Q: What does DFT-r2SCAN give for Al on Ga's site with added H near the interface of amorphous Al2O3 on β-Ga2O3(-201) (7.0 Å into the β-Ga2O3 from interface 1) (remark: one site in one model; its depth differs with its charge; not checked against measurements)?
A: The binding energy (positive if bound) relative to a free H atom (Fermi level at the VBM of β-Ga2O3) is 4.46 eV, the binding energy (positive if bound) relative to a free H atom (Fermi level at mid-gap of β-Ga2O3) is 2.95 eV and the binding energy (positive if bound) relative to a free H atom (Fermi level at the CBM of β-Ga2O3) is 1.44 eV.

Q: What does DFT-r2SCAN give for a Si vacancy with added H near the interface of Si3N4 on Si(001) (3.8 angstroms inside the silicon from interface 1) (remark: one site in one model; the defect moves or rebonds away from this site; includes a wider rearrangement of the stack; its rebonding leaves an atom further out short of a bond; a broken-symmetry spin state; not checked against measurements)?
A: The H binding energy at fixed charge state q = -1 (free-atom reference, positive = bound) is 2.40 eV.

Q: What does HISS give for Al on Si's site with added H near the interface of nitrided SiO2 on the polar faces of 4H-SiC (5.8 Å into the 4H-SiC from interface 1, the Si face, (0001), of 4H-SiC against nitrided SiO2) (remark: one site in one model; not checked against measurements)?
A: The H binding energy at fixed charge state q = 0 (free-atom reference, positive = bound) is 2.30 eV, the H binding energy at fixed charge state q = -1 (free-atom reference, positive = bound) is -0.85 eV, the H binding energy Eb (vs. free atom, positive = bound, EF at the 4H-SiC VBM) is 2.59 eV, the binding energy relative to an isolated H atom with the Fermi level at midgap of 4H-SiC (positive = bound) is 1.31 eV and the H binding energy Eb (free-atom reference, positive if bound, EF at the 4H-SiC CBM) is 0.67 eV.

Task: estimate the HISS result for N_O with added H near the a-Al2O3/a-In3GaZn2O8 interface (within non-crystalline In3GaZn2O8, 0.1 Å from interface no. 1) (remark: one site in one model; includes a wider rearrangement of the stack; its depth differs with its charge; not checked against measurements).
Answer: H binding energy at fixed charge state q = +2 (free-atom reference, positive = bound) 3.39 eV

Q: What does HISS give for Fe_In with added H near the a-HfO2/a-In2O3 interface (within non-crystalline In2O3, 3.0 Å from interface no. 1) (remark: one site in one model; not checked against measurements)?
A: The H binding energy at fixed charge state q = +1 (free-atom reference, positive = bound) is 5.34 eV and the hydrogen binding energy (positive when bound, relative to the free atom) for EF at the bottom of the conduction band of amorphous In2O3 is 3.77 eV.

Task: estimate the HISS result for an As vacancy complexed with H near the interface of coherently strained In0.5Ga0.5As on InP(001) (located in In0.5Ga0.5As, interface 1 at a distance of 0.8 Å) (remark: one site in one model; its depth differs with its charge; not checked against measurements).
Answer: H binding energy at fixed charge state q = +2 (free-atom reference, positive = bound) 3.00 eV and energy gain upon attaching an isolated hydrogen atom with the electron chemical potential at the VBM of In0.5Ga0.5As 2.73 eV

Task: estimate the DFT-HSE06 result for tungsten on gallium's site with extra hydrogen near the interface of amorphous SiO2 on amorphous InGaZnO4, model 2 (within non-crystalline InGaZnO4, 1.8 Å from interface no. 1) (remark: one site in one model; includes a wider rearrangement of the stack; an unsure charge correction; the passivant doesn't stay bonded at the defect; not checked against measurements).
Answer: H binding energy at fixed charge state q = +3 (free-atom reference, positive = bound) 1.84 eV, binding energy Eb referenced to an isolated H atom, positive for a bound state, for the Fermi level at the valence band maximum of amorphous InGaZnO4 5.07 eV, H binding energy with EF at midgap of a-InGaZnO4 (free-atom reference, positive = bound) 3.76 eV and hydrogen binding energy (positive when bound, relative to the free atom) for EF at the bottom of the conduction band of amorphous InGaZnO4 2.45 eV

Q: What does DFT-r2SCAN give for a V_O–H complex near the Al2O3/GaN(0001) interface (interface 2 between GaN (N face, (000-1)) and amorphous Al2O3, 1.1 Å into the Al2O3) (remark: one site in one model; the defect moves or rebonds away from this site; includes a wider rearrangement of the stack; not checked against measurements)?
A: The H binding energy at fixed charge state q = -1 (free-atom reference, positive = bound) is 2.10 eV.

Task: estimate the DFT-r2SCAN result for a dangling bond on a Ga atom bonded to three N, with H added, near the interface of SiO2 on the polar orientations of Al0.25Ga0.75N (cation-polar (0001) Al0.25Ga0.75N/SiO2 interface #1, site 0.6 Å into Al0.25Ga0.75N) (remark: one site in one model; a lower structure may be missing; not checked against measurements).
Answer: binding energy relative to an isolated H atom with the Fermi level at midgap of Al0.25Ga0.75N (positive = bound) 2.45 eV and energy gain on capture of a neutral H atom from vacuum (Fermi level at the Al0.25Ga0.75N conduction-band minimum, positive if exothermic) 3.38 eV

Q: What does DFT-r2SCAN give for W_Zn with added H near the a-Al2O3/a-InGaZn4O7 interface (within non-crystalline Al2O3, 0.0 Å from interface no. 1) (remark: one site in one model; includes a wider rearrangement of the stack; not checked against measurements)?
A: The H binding energy at fixed charge state q = +2 (free-atom reference, positive = bound) is 2.76 eV.

Q: What does DFT-r2SCAN give for C_O with added H near the a-Al2O3/a-InGa3Zn2O8 interface (within non-crystalline InGa3Zn2O8, 1.0 Å from interface no. 1) (remark: one site in one model; includes a wider rearrangement of the stack; not checked against measurements)?
A: The H binding energy at fixed charge state q = 0 (free-atom reference, positive = bound) is 3.03 eV.

Task: estimate the DFT-r2SCAN result for a Si dangling bond (backed by two Si and one Ge) with added H near the interface of SiO2 on Si0.5Ge0.5(001) strained to Si (0.8 Å into the Si0.5Ge0.5 from interface 2) (remark: one site in one model; a lower structure may be missing; the same calculation in HSE06 missed its lab check).
Answer: H binding energy at fixed charge state q = 0 (free-atom reference, positive = bound) 3.40 eV, energy gain upon attaching an isolated hydrogen atom with the electron chemical potential at the VBM of Si0.5Ge0.5 3.40 eV, binding energy relative to an isolated H atom with the Fermi level at midgap of Si0.5Ge0.5 (positive = bound) 3.39 eV and energy gain on capture of a neutral H atom from vacuum (Fermi level at the Si0.5Ge0.5 conduction-band minimum, positive if exothermic) 3.18 eV